Computed values

* CdZnSeTe in I212121, at 4 GPa: DFT (r2SCAN) volume 26.7 Å^3/atom
* Cu2GeSeTe2 in Cm: r2SCAN+D3(BJ)-ATM volume 24.7 Å^3/atom